## trigonal CsScW2O8 (P-3m1)
r²SCAN+rVV10 results
density: 4.81 g/cm^3
energy above the convex hull of competing phases: 43 meV per atom
E_coh: 6.42 eV per atom